Computed values

| crystal | case | method | remark | average Sr-O back-bond ICOHP before surface modification (bonds that stay intact, surface Sr that receives 1 added Br) [eV] | ICOHP_avg,after of retained Sr–O back bonds for surface Sr coordinated by 1 added Br [eV] |
|---|---|---|---|---|---|
| tetragonal SrTiO₃(001) surface with SrO termination, bare to begin with, plus 2.5 adsorbed HBr per nm² | simulation cell with a 1.21 nm² cross-section parallel to the surface | r2SCAN+rVV10 | from a provisional projection | -0.63 | -0.61 |